Computed values

Q: What does a collision-limit estimate on CCSD(T)//PBE0-D3(BJ) give for the gas-phase reaction SeMeF → SeMe + F (remark: not checked against measurements)?
A: The upper bound on log10(k∞/s⁻¹) at 200 °C is -20.0, the upper bound on log10(k∞/s⁻¹) at 300 °C is -13.7 and the upper bound on log10(k∞/s⁻¹) at 400 °C is -9.2.

Task: estimate the PBEsol + Boltzmann transport with a constant mean free path result for AuTi$_3$H$_3$ (Pm$\bar{3}$n) (r2SCAN structure) (remark: not checked against measurements).
Answer: transverse ordinary magnetoresistance Δρ/ρ$_0$ (three-axis mean, B × mean free path = 100 T·nm) 2.0 %, transverse ordinary magnetoresistance Δρ/ρ$_0$ (three-axis mean, B × mean free path = 1000 T·nm) 39 %, orbital Δρ/ρ (B ∥ I, three-axis average, Bℓ = 100 T nm) 0.42 % and orbital Δρ/ρ (B ∥ I, three-axis average, Bℓ = 1000 T nm) 4.4 %

Task: estimate the PBE0-D3(BJ)//ωB97X-D3(BJ) result for the gas-phase dissociative electron attachment e⁻ + GaHMe → GaH + CH3⁻ (remark: not checked against measurements).
Answer: thermochemical threshold E$_{th}$(0 K) 1.60 eV

Q: What does B2GP-PLYP-D3(BJ)//ωB97X-D3(BJ) give for the gas-phase dissociative electron attachment e⁻ + CuCl(vtms) → Cu(vtms) + Cl⁻ (vtms: vinyltrimethylsilane) (remark: not checked against measurements)?
A: The thermochemical threshold E$_{th}$(0 K) is 1.69 eV.

Task: estimate the r2SCAN+rVV10 result for single Sr atom on free-standing graphene with a six-atom vacancy (one ring removed) whose 6 edge atoms are substituted by N (where it lands) (remark: this method missed its lab check).
Answer: distance from the sheet's mid-plane 0.00 Å

Q: What does r2SCAN+rVV10 give for a single Ru adatom at a B step of stepped Ru(0001) (triangular microfacet, every third step-edge site being In) (remark: the adatom is metastable, as it's lower once it enters or rearranges the surface; the program warned about an electronic state; functionals disagree on its spin; the slab's magnetism may be an artefact; the added element's arrangement is assumed)?
A: The energy change for attachment to the step from the lower terrace, relative to the terrace site is -0.611 eV.

Q: What does r2SCAN-D4//PBE0-D3(BJ) give for the gas-phase reaction Mo(OH)5 → Mo(OH)4 + OH (remark: not checked against measurements)?
A: The enthalpy of bond dissociation at 298 K is 372.9 kJ mol⁻¹.

Task: estimate the r2SCAN+rVV10 result for Cr on Mo's site beside a vacancy of Te in free-standing monolayer 2H-MoTe2 (remark: not checked against measurements).
Answer: E$_{bind}$ for neutral defects (energy released on pairing) 0.58 eV

Task: estimate the r2SCAN result for wurtzite AlN with Sc on 16.7% of the cation sites (stress-free, one quasi-random Al40Sc8N48 cell, uniform polarization reversal through the layered hexagonal structure) (remark: the same calculation in r2SCAN+rVV10 missed its lab check; real films switch at far lower fields).
Answer: homogeneous-switching coercive field from the path's steepest slope, forward 22.3 MV/cm and intrinsic coercive field from the maximum slope of the switching path, backward 22.4 MV/cm

Task: estimate the RPBE on rescaled r2SCAN geometries result for interstitial O in Pt (Fm-3m) (under 1 bar each of H2O and H2, if no compound forms) (remark: the same calculation in r2SCAN missed its lab check on heats of solution; run without spin, though r2SCAN would give the crystal moments).
Answer: log10 of the equilibrium concentration of dissolved O in atoms per host atom at 100 °C -55.9, log10 of the equilibrium concentration of dissolved O in atoms per host atom at 400 °C -31.9 and log10 of the equilibrium concentration of dissolved O in atoms per host atom at 800 °C -20.6

Q: What does LAK + Landauer transport give for the Σ17 (410)[001] symmetric tilt grain boundary in rock-salt HfN (remark: the same calculation in r2SCAN missed its lab check on pure metals' clean boundaries)?
A: The specific resistance (resistance × area) is 1.66 fΩ m², the ⟨R⟩, average electron reflection probability is 64.3 % and the Landauer–Büttiker conductance per unit area is 0.3881 ×10¹⁵ S/m².

Q: What does r2SCAN ΔSCF give for Re on Si's site in beta-Si3N4 (P63/m) (charge -1, atom: N with 2 Si at 1.68 to 1.69 Å and 1 Re at 1.90 Å, 1.9 Å from the defect) (remark: such values missed their lab check)?
A: The N 1s XPS chemical shift vs. the equivalent site in the defect-free crystal is -0.95 eV, the N 1s XPS chemical shift vs. the mean of all nitrogen sites in the defect-free crystal is -1.25 eV, the initial-state term of ΔE$_B$(N 1s) (defective minus perfect crystal, same site) is -0.55 eV and the final-state term of the N 1s CLS (referenced to the equivalent site in the defect-free bulk) is -0.40 eV.